* Mg1 Pd1 Zr1 (#157), neutral missing palladium atom (VPd) (6-fold site), 27-atom cell, from the pure elements: PET-OMAD-S (machine-learned potential) formation energy 1.3 eV
* Ca1 Cl3 In1 (#63), neutral hydrogen in an interstitial position (H_i), 30-atom cell, from the pure elements: MACE-MPA-0 (machine-learned potential) (remark: doubtful: it includes the strain energy of another functional's geometry) formation energy 1.1 eV
* Ge4 Ir5 Sr2 (#69), neutral missing iridium atom (VIr) (site 2 of 3), 33-atom cell, from the pure elements: HSE06 (remark: doubtful: it includes the strain energy of another functional's geometry) formation energy 1.4 eV
* Mg3 O4 Zn1 (#12), neutral zinc self-interstitial (Zn_i), 32-atom cell, from the pure elements: r2SCAN formation energy 5.8 eV
* Ir1 Ni3 Si4 (#146), neutral missing silicon atom (VSi) (next to 2 Ir, 5 Ni and 6 Si), 32-atom cell, from the pure elements: PBEsol formation energy 0.1 eV
* Y2Sc2In3N7 (C2/m), neutral Sc vacancy, 42-atom cell, from the pure elements: r2SCAN+rVV10 formation energy 10.3 eV
* Pt1 Se3 Te1 Ti1 (#156), neutral hydrogen in an interstitial position (H_i), 24-atom cell, from the pure elements: HSE06+D3(BJ) (remark: doubtful: it includes the strain energy of another functional's geometry) formation energy 0.8 eV
* Al2 Ga3 In1 P6 (#21), neutral gallium self-interstitial (Ga_i), 24-atom cell, from the pure elements: r2SCAN+D3(BJ) formation energy 4.1 eV
* In1 Pd14 Zr1 (#123), neutral zirconium on the palladium site (ZrPd) (site 2 of 5), 32-atom cell, from the pure elements: PBEsol formation energy -3.3 eV
* Ge3 Hf1 La2 Rh4 (#115), neutral missing germanium atom (VGe) (4-fold site), 30-atom cell, from the pure elements: r2SCAN+SOC (remark: doubtful: it includes the strain energy of another functional's geometry) formation energy 3.0 eV
* Au3 Pd12 Sb1 (#123), neutral missing gold atom (VAu) (site 1 of 2), 32-atom cell, from the pure elements: GAM (remark: doubtful: it includes the strain energy of another functional's geometry) formation energy 1.4 eV
* Al1 Ga6 N8 Y1 (#111), neutral aluminum on the gallium site (AlGa) (site 2 of 3), 32-atom cell, from the pure elements: PBEsol formation energy -1.7 eV
* As1 Pt1 (#164), neutral missing platinum atom (VPt), 36-atom cell, As-rich: SevenNet-0 (machine-learned potential) formation energy 0.7 eV
* NbW2MoS8 (Pmm2), neutral S vacancy (site 3 of 4), 24-atom cell, from the pure elements: r2SCAN+D3(BJ) formation energy 3.0 eV
* Mg2 Pb5 S4 Se3 (#160), neutral selenium self-interstitial (Se_i), 42-atom cell, from the pure elements: r2SCAN formation energy 1.5 eV
* Cu2 Ge1 Sn1 Y2 (#156), neutral missing tin atom (VSn), 24-atom cell, from the pure elements: r2SCAN formation energy 3.1 eV
* Al1 Au2 In1 Pd2 Ti2 (#115), neutral gold on the indium site (AuIn), 32-atom cell, from the pure elements: HSE06 (remark: doubtful: it includes the strain energy of another functional's geometry) formation energy 0.5 eV
* Rh3S8 (R-3), neutral S interstitial, 33-atom cell, Rh-rich: HSE06 (remark: doubtful: it includes the strain energy of another functional's geometry) formation energy 4.3 eV
* Au2 Ba1 In1 (#166), neutral missing gold atom (VAu), 32-atom cell, from the pure elements: HSE06 (remark: doubtful: it includes the strain energy of another functional's geometry) formation energy 0.8 eV
* Ir2 Pt1 Sc4 (#166), neutral missing scandium atom (VSc) (13-fold site), 28-atom cell, from the pure elements: HSE06 (remark: doubtful: it includes the strain energy of another functional's geometry) formation energy 3.9 eV
* C1 Hf4 N4 Nb1 (#8), neutral niobium on the hafnium site (NbHf) (site 4 of 4), 30-atom cell, from the pure elements: optB88-vdW (remark: doubtful: it includes the strain energy of another functional's geometry) formation energy 1.1 eV
* Bi1 Sc2 Te1 (#160), neutral carbon in an interstitial position (C_i), 28-atom cell, from the pure elements: HSE06 (remark: doubtful: it includes the strain energy of another functional's geometry) formation energy 1.4 eV
* Li2YScSe4 (P2/m), neutral Y-on-Li antisite (site 2 of 2), 32-atom cell, from the pure elements: BLYP (remark: doubtful: it includes the strain energy of another functional's geometry) formation energy -0.1 eV
* Ca2 Cu1 Rh3 Sb4 (#115), neutral hydrogen in an interstitial position (H_i), 30-atom cell, from the pure elements: rev-vdW-DF2 (remark: doubtful: it includes the strain energy of another functional's geometry) formation energy 0.1 eV